| compound | symmetry | case | theory | E_vac − E_F [eV] |
|---|---|---|---|---|
| TiFeSi (titanium iron silicide) | Pnma | (010) slab, 7.7 Å thin film | PBEsol | 4.73 |
| Hf4ZnAlN2 (hafnium zinc aluminum nitride) | P-6m2 | (11-20) slab, 4.8 Å thin film | AM05 | 3.08 |